Within RPBE on rescaled r2SCAN geometries, vacancy-trapped phosphorus in platinum (Fm-3m, cubic) (remark: not checked against measurements; run without spin, though r2SCAN would give the crystal moments) is found to have a log10 of the vacancies per host atom needed to trap half of the P (100 °C) of -15.4, a log10 of the vacancies per host atom needed to trap half of the P (400 °C) of -9.3 and a log10 of the vacancies per host atom needed to trap half of the P (800 °C) of -6.5.
The V_Si–P complex in vanadium disilicide (P6222, hexagonal) was studied in r2SCAN+rVV10 on rescaled r2SCAN geometries (remark: not checked against measurements), where its log10 of the vacancies per host atom needed to trap half of the P (100 °C) equals -88.5, its log10 of the vacancies per host atom needed to trap half of the P (400 °C) equals -49.5 and its log10 of the vacancies per host atom needed to trap half of the P (800 °C) equals -31.4.